DFT results

Pb3Ti2SnO9 (Cm) by MACE-MPA-0 (machine-learned potential) → formation energy from the elements -2.15 eV/atom
cubic Cs$_2$AgPbCl$_6$ (cesium silver lead chloride) (Fm$\bar{3}$m) by DFT-HSE06 → formation energy from the elements -1.39 eV/atom